DFT results

formula  symmetry  case  functional  remark  result
(100) LiBeAs surface  P4/nmm  slab thickness = 5.6 Å  PBEsol  -  IP 4.29 eV
(010) In3AlGa2P3As3 surface  Cm  slab thickness = 18.3 Å  PBEsol  -  conduction band minimum below the vacuum level 4.10 eV
ordered MgAl1.5In0.5S4  R-3m  -  PBE  -  enthalpy of formation -1.09 eV per atom
TiSn3S7Se  Cm  freestanding sheet, 2-layer slab  LDA  doubtful  conduction band minimum below the vacuum level 6.25 eV
WIrO4  I4_1md  -  PW91  -  DOS near E_F (about ±0.4 eV) 0.455 states/eV per atom
Cd2MnS3  P3m1  -  PBE  not the ground state  modulus of rigidity (Hill average) 17.25 GPa; aggregate Young's modulus Y (VRH) 46.88 GPa; elastic tensor component C11 84.16 GPa; elastic tensor component C12 44.41 GPa
wilkmanite (Ni3Se4)  -  (001) face, slab thickness = 15.8 Å  PBE  -  electron work function 5.14 eV
Ge3C  C2/m  -  r2SCAN  -  unit cell dimension a 7.319 Å; b-axis length 7.342 Å; length of lattice vector c 6.138 Å; β (conventional cell) 125.4 °
Fe2CoNi2  I4mm  aluminum replacing iron (Al(Fe)) (next to 8 Fe and 4 Ni), with 25% aluminum  PBEsol  -  unit cell dimension a 2.491 Å; length of lattice vector c 17.48 Å; average nearest-neighbor distance at the 12-coordinate dopant site 2.509 Å; volume change per atom 1.630 %
TiNbSi4  C2  tantalum replacing titanium (Ta(Ti)), on 1 of 5 sublattice sites  SevenNet-0 (machine-learned potential)  -  energy of substitution 0.44 eV
(100) RuNi3 surface  Pmmn  slab thickness = 6.2 Å  optB88-vdW  -  DOS near E_F (about ±0.2 eV) 1.845 states/eV per atom
TiNbAl6  Cmmm  -  PBE  -  DOS near E_F (about ±0.4 eV) 0.335 states/eV per atom
CsKAgInCl6  F-43m  -  LDA  -  electron band mass 0.25 m_0
ordered CsCl0.5Br0.5  R-3m  -  PBE  -  unit cell dimension a 5.110 Å; length of lattice vector c 25.09 Å
Y2Sc2InN5  R3m  neutral scandium on the yttrium site (Sc(Y)) (site 1 of 2), 30-atom host supercell  LDA  -  calculated largest spacing between adjacent energy levels near the Fermi level 0.496 eV; calculated electronic gap between occupied and empty levels 0.496 eV
NiAl2  P-3m1  (11-20) surface, 4.2 Å film  PET-OMat-S (machine-learned potential)  -  surface formation energy 1.42 J/m²
W2Mo2S5Se3  Cm  sheet, 1 layer  PBE  -  calculated E_gap 1.68 eV
In2GaAlO6  P-6m2  neutral In vacancy, 30-atom cell  PBEsol  -  avg. 1NN radial relaxation around the defect (+ outward, − inward) 0.241 Å; maximum displacement of a host atom from its unrelaxed position 0.262 Å
Ti2P  P31m  sulfur replacing phosphorus (S(P)) (site 2 of 2), on 1 of 9 sublattice sites  PBE  doubtful: it includes the strain energy of another functional's geometry  energy of substitution 0.38 eV
HfSSe  P2_1/m  -  HSE06@PBE  -  calculated E_gap 1.34 eV
TiSiO4  F-43m  -  AM05  -  mean high-frequency relative permittivity 2.599; long-wavelength refractive index n_∞ averaged over polarisation directions 1.612; birefringence Δn (n_e − n_o) 0.000
(100) Ga3P2As surface  I-4m2  slab thickness = 5.8 Å  SCAN  -  conduction band minimum below the vacuum level 4.97 eV
Al  -  neutral lattice vacancy (V(Al)), 36-atom host supercell  r2SCAN  -  DOS near E_F (about ±0.4 eV) 0.378 states/eV per atom
PtNiSi  I-4m2  neutral nickel-site vacancy (V(Ni)), 24-atom host supercell  PBE  -  avg. 1NN radial relaxation around the defect (+ outward, − inward) -0.037 Å; maximum displacement of a host atom from its unrelaxed position 0.037 Å